1. Ca1 Cu2 Ga1 Ge1 in Imm2, (010) surface plane, 12.2-Å-thick slab: DFT-HSE06 (remark: doubtful: it includes the strain energy of another functional's geometry) surface energy 1.11 J/m2